DFT results

[DFT (PBEsol)] rhombohedral yttrium oxide fluoride (R-3m): lattice constant a = 3.773 Å, lattice constant c = 18.81 Å, density = 5.322 g/cm³, mean distance to the nearest neighbour = 2.304 Å, shortest distance between two atoms = 2.248 Å; vs experiment: a = 3.797, c = 18.89 Å (rhombohedral, hexagonal axes, stoichiometric), density 5.23 g/cm³ (rhombohedral, powder, X-ray density, X-ray diffraction)
[DFT (PBEsol)] rhombohedral MgZnO2 (R-3m), (10-10) facet, 4.3 Å film: mean distance to the nearest neighbour = 1.893 Å, distance between the film's outermost nuclei = 4.453 Å, shortest distance between two atoms = 1.761 Å